When the reaction CoCp(CO)2 → C7H4CoO2* + H* (by C-H scission; CoCp(CO)2 = dicarbonyl(cyclopentadienyl)cobalt) at a full inhibitor layer of butanethiol (bound by BuSH → C4H9S* + ½ H2; 5.7 per nm²) on bare Ru(0001) (1.57 nm² cell) is calculated with r2SCAN+rVV10 (remark: an unconfirmed saddle; the inhibitors move aside, over an unknown barrier), the dTS(C–H), reacting atoms is 1.48 angstrom, the dTS(H–Ru), reacting atoms is 1.69 angstrom and the dTS(C–Ru), reacting atoms is 2.16 angstrom.
When the reaction MoCp2H2 → C10H11Mo* + H* (by C-H scission; MoCp2H2 = bis(cyclopentadienyl)dihydridomolybdenum) at a full inhibitor layer of acetylacetone (enol) (bound by Hacac → C5H7O2* + ½ H2; 2.7 per nm²) on clean W(110) surface (slab cell with a surface area of 1.48 nm²) is calculated with r2SCAN+rVV10 (remark: the inhibitors move aside, over an unknown barrier), the dTS(C–H), reacting atoms is 1.54 angstrom, the dTS(H–W), reacting atoms is 1.85 angstrom and the dTS(C–W), reacting atoms is 2.39 angstrom.